DD-r2SCAN gives a boron-on-silicon substitution in 4H-SiC in P63mc (Si_h site, net magnetic moment 1 μB when the charge is 0 and 0 μB when it is -1) (remark: such values missed their lab check) a 1D effective phonon energy ħΩ, charge 0, 0/-1 CCD of 45 meV, an energy released on relaxing charge state -1 from the equilibrium geometry of charge state 0 to its own of 1.22 eV, a dimensionless Huang–Rhys coupling constant S for the defect relaxing in charge state -1 from its charge 0 geometry of 16, a 1D effective phonon energy ħΩ, charge -1, 0/-1 CCD of 75 meV and a luminescence band width at 0 K for capture of an electron by the defect with charge 0 of 0.53 eV.

DD-r2SCAN predicts that La on Hf's site in monoclinic HfO2 in P21/c (net spin 1 μB at charge 0 and 0 μB at charge -1) (remark: such values missed their lab check) has a 1D effective phonon energy ħΩ, charge 0, 0/-1 CCD of 26 meV, an energy released on relaxing charge state -1 from the equilibrium geometry of charge state 0 to its own of 1.63 eV, a dimensionless Huang–Rhys coupling constant S for the defect relaxing in charge state -1 from its charge 0 geometry of 51, a 1D effective phonon energy ħΩ, charge -1, 0/-1 CCD of 28 meV and a luminescence band width at 0 K for capture of an electron by the defect with charge 0 of 0.62 eV.

r2SCAN gives a complex of a magnesium-on-silicon substitution and a tin-on-silicon substitution in alpha-quartz SiO2 (M_tot = 2 μ_B at q = +2, M_tot = 1 μ_B at q = +1, metastable state at q = +1) (remark: it has rearranged away from the named sites; the same atoms are lower as another defect; one charge would lose its carrier to a band; such values missed their lab check) a 1D effective phonon energy ħΩ, charge +2, +2/+1 CCD of 27 meV, an energy released on relaxing charge state +1 from the equilibrium geometry of charge state +2 to its own of 1.07 eV, a dimensionless Huang–Rhys coupling constant S for the defect relaxing in charge state +1 from its charge +2 geometry of 26, a 1D effective phonon energy ħΩ, charge +1, +2/+1 CCD of 32 meV and a luminescence band width at 0 K for capture of an electron by the defect with charge +2 of 0.59 eV.

HSE06 gives N on O's site in β-Ga2O3 in C2/m (on the O site with 3 Ga neighbours at a mean 1.87 Å, net spin 1 μB at charge +2 and 0 μB at charge +1, in a metastable form at charge +2) (remark: one charge would lose its carrier to a band; such values missed their lab check) a 1D effective phonon energy ħΩ, charge +2, +2/+1 CCD of 29 meV, an energy released on relaxing charge state +1 from the equilibrium geometry of charge state +2 to its own of 1.36 eV, a dimensionless Huang–Rhys coupling constant S for the defect relaxing in charge state +1 from its charge +2 geometry of 33, a 1D effective phonon energy ħΩ, charge +1, +2/+1 CCD of 36 meV and a luminescence band width at 0 K for capture of an electron by the defect with charge +2 of 0.59 eV.

r2SCAN gives a lithium-on-gallium substitution in wurtzite GaN (M_tot = 2 μ_B at q = 0, M_tot = 1 μ_B at q = -1) (remark: such values missed their lab check) a 1D effective phonon energy ħΩ, charge 0, 0/-1 CCD of 25 meV, an energy released on relaxing charge state -1 from the equilibrium geometry of charge state 0 to its own of 0.25 eV, a dimensionless Huang–Rhys coupling constant S for the defect relaxing in charge state -1 from its charge 0 geometry of 4.4, a 1D effective phonon energy ħΩ, charge -1, 0/-1 CCD of 39 meV and a luminescence band width at 0 K for capture of an electron by the defect with charge 0 of 0.30 eV.

r2SCAN predicts that carbon at an interstitial site in β-Si3N4 (M_tot = 1 μ_B at q = +3, M_tot = 0 μ_B at q = +2, metastable state at q = +2) (remark: such values missed their lab check) has a 1D effective phonon energy ħΩ, charge +3, +3/+2 CCD of 65 meV, an energy released on relaxing charge state +2 from the equilibrium geometry of charge state +3 to its own of 1.58 eV, a dimensionless Huang–Rhys coupling constant S for the defect relaxing in charge state +2 from its charge +3 geometry of 19, a 1D effective phonon energy ħΩ, charge +2, +3/+2 CCD of 77 meV and a luminescence band width at 0 K for capture of an electron by the defect with charge +3 of 0.74 eV.

r2SCAN predicts that a monovacancy in diamond cubic Si (M_tot = 1 μ_B at q = +1, M_tot = 0 μ_B at q = 0) (remark: the spin is unsure; a lower electronic state was found; may be wrong, to judge by measurements; such values missed their lab check) has a 1D effective phonon energy ħΩ, charge +1, +1/0 CCD of 12 meV, an energy released on relaxing charge state 0 from the equilibrium geometry of charge state +1 to its own of 0.33 eV, a dimensionless Huang–Rhys coupling constant S for the defect relaxing in charge state 0 from its charge +1 geometry of 25 and a 1D effective phonon energy ħΩ, charge 0, +1/0 CCD of 13 meV.

HISS gives an yttrium-on-aluminum substitution in sapphire (Al2O3) (M_tot = 1 μ_B at q = +1, M_tot = 0 μ_B at q = 0) (remark: such values missed their lab check) a 1D effective phonon energy ħΩ, charge +1, +1/0 CCD of 49 meV, an energy released on relaxing charge state 0 from the equilibrium geometry of charge state +1 to its own of 1.91 eV, a dimensionless Huang–Rhys coupling constant S for the defect relaxing in charge state 0 from its charge +1 geometry of 31, a 1D effective phonon energy ħΩ, charge 0, +1/0 CCD of 55 meV and a luminescence band width at 0 K for capture of an electron by the defect with charge +1 of 0.80 eV.

HSE06 gives Mn on La's site in hexagonal La2O3 in P-3m1 (net spin 3 μB at charge +1 and 4 μB at charge 0, in a metastable form at charge +1) (remark: one charge is never the lowest (negative U); may be a broken-symmetry spin state; such values missed their lab check) a 1D effective phonon energy ħΩ, charge +1, +1/0 CCD of 21 meV, an energy released on relaxing charge state 0 from the equilibrium geometry of charge state +1 to its own of 1.13 eV, a dimensionless Huang–Rhys coupling constant S for the defect relaxing in charge state 0 from its charge +1 geometry of 40, a 1D effective phonon energy ħΩ, charge 0, +1/0 CCD of 24 meV and a luminescence band width at 0 K for capture of an electron by the defect with charge +1 of 0.46 eV.

r2SCAN predicts that a nitrogen vacancy in sinoite (Si2N2O) (M_tot = 0 μ_B at q = +3, M_tot = 1 μ_B at q = +2) (remark: the same atoms are lower as another defect; one charge is never the lowest (negative U); one vibration describes it poorly; such values missed their lab check) has a 1D effective phonon energy ħΩ, charge +3, +3/+2 CCD of 39 meV, a dimensionless Huang–Rhys coupling constant S for the defect relaxing in charge state +2 from its charge +3 geometry of 79, a 1D effective phonon energy ħΩ, charge +2, +3/+2 CCD of 34 meV and a luminescence band width at 0 K for capture of an electron by the defect with charge +3 of 0.53 eV.

HSE06 predicts that C on Ge's site next to interstitial H in diamond-cubic Ge in Fd-3m (net spin 1 μB at charge 0 and 0 μB at charge -1, in a metastable form at charge 0) (remark: it has rearranged away from the named sites; such values missed their lab check) has a 1D effective phonon energy ħΩ, charge 0, 0/-1 CCD of 12 meV, an energy released on relaxing charge state -1 from the equilibrium geometry of charge state 0 to its own of 0.35 eV, a dimensionless Huang–Rhys coupling constant S for the defect relaxing in charge state -1 from its charge 0 geometry of 24, a 1D effective phonon energy ħΩ, charge -1, 0/-1 CCD of 15 meV and a luminescence band width at 0 K for capture of an electron by the defect with charge 0 of 0.17 eV.

HISS predicts that fluorine at an interstitial site in InGaZnO4 in P2/m (cation-ordered structure, total magnetic moment 1 μB for q = 0 and 0 μB for q = -1) (remark: one vibration describes it poorly; such values missed their lab check) has a 1D effective phonon energy ħΩ, charge 0, 0/-1 CCD of 22 meV, a dimensionless Huang–Rhys coupling constant S for the defect relaxing in charge state -1 from its charge 0 geometry of 69 and a 1D effective phonon energy ħΩ, charge -1, 0/-1 CCD of 28 meV.

r2SCAN predicts that fluorine at an interstitial site in baddeleyite (ZrO2) (M_tot = 1 μ_B at q = 0, M_tot = 0 μ_B at q = -1, metastable state at q = -1) (remark: such values missed their lab check) has a 1D effective phonon energy ħΩ, charge 0, 0/-1 CCD of 30 meV, an energy released on relaxing charge state -1 from the equilibrium geometry of charge state 0 to its own of 1.65 eV, a dimensionless Huang–Rhys coupling constant S for the defect relaxing in charge state -1 from its charge 0 geometry of 44, a 1D effective phonon energy ħΩ, charge -1, 0/-1 CCD of 34 meV and a luminescence band width at 0 K for capture of an electron by the defect with charge 0 of 0.63 eV.

r2SCAN predicts that a gallium-on-phosphorus substitution in zinc blende InP (M_tot = 2 μ_B at q = +2, M_tot = 3 μ_B at q = +1) (remark: one charge is never the lowest (negative U); the same atoms are lower as another defect; the spin is unsure; one charge would lose its carrier to a band; such values missed their lab check) has a 1D effective phonon energy ħΩ, charge +2, +2/+1 CCD of 8 meV, an energy released on relaxing charge state +1 from the equilibrium geometry of charge state +2 to its own of 0.16 eV, a dimensionless Huang–Rhys coupling constant S for the defect relaxing in charge state +1 from its charge +2 geometry of 9.4, a 1D effective phonon energy ħΩ, charge +1, +2/+1 CCD of 15 meV and a luminescence band width at 0 K for capture of an electron by the defect with charge +2 of 0.15 eV.

HISS predicts that a gallium-on-indium substitution in bixbyite In2O3 (6-fold O-coordinated In site, mean distance 2.18 Å, total magnetic moment 1 μB for q = +1 and 0 μB for q = 0) (remark: such values missed their lab check) has a 1D effective phonon energy ħΩ, charge +1, +1/0 CCD of 28 meV, an energy released on relaxing charge state 0 from the equilibrium geometry of charge state +1 to its own of 1.48 eV, a dimensionless Huang–Rhys coupling constant S for the defect relaxing in charge state 0 from its charge +1 geometry of 41, a 1D effective phonon energy ħΩ, charge 0, +1/0 CCD of 34 meV and a luminescence band width at 0 K for capture of an electron by the defect with charge +1 of 0.54 eV.

r2SCAN predicts that iridium at an interstitial site in cubic GaAs (M_tot = 2 μ_B at q = +1, M_tot = 1 μ_B at q = 0, metastable state at q = +1) (remark: the spin is unsure; such values missed their lab check) has a 1D effective phonon energy ħΩ, charge +1, +1/0 CCD of 9 meV, an energy released on relaxing charge state 0 from the equilibrium geometry of charge state +1 to its own of 0.22 eV, a dimensionless Huang–Rhys coupling constant S for the defect relaxing in charge state 0 from its charge +1 geometry of 19, a 1D effective phonon energy ħΩ, charge 0, +1/0 CCD of 11 meV and a luminescence band width at 0 K for capture of an electron by the defect with charge +1 of 0.08 eV.

r2SCAN predicts that a rhodium-on-zinc substitution in B4 ZnO (M_tot = 2 μ_B at q = +1, M_tot = 3 μ_B at q = 0) (remark: one vibration describes it poorly; such values missed their lab check) has a 1D effective phonon energy ħΩ, charge +1, +1/0 CCD of 36 meV and a 1D effective phonon energy ħΩ, charge 0, +1/0 CCD of 38 meV.

HSE06 predicts that a vacancy of Si in zinc-blende SiGe in F-43m (an ordered alloy, net spin 1 μB at charge +1 and 0 μB at charge 0) (remark: the spin is unsure; a lower electronic state was found; such values missed their lab check) has a 1D effective phonon energy ħΩ, charge +1, +1/0 CCD of 7 meV, an energy released on relaxing charge state 0 from the equilibrium geometry of charge state +1 to its own of 0.23 eV, a dimensionless Huang–Rhys coupling constant S for the defect relaxing in charge state 0 from its charge +1 geometry of 24, a 1D effective phonon energy ħΩ, charge 0, +1/0 CCD of 10 meV and a luminescence band width at 0 K for capture of an electron by the defect with charge +1 of 0.10 eV.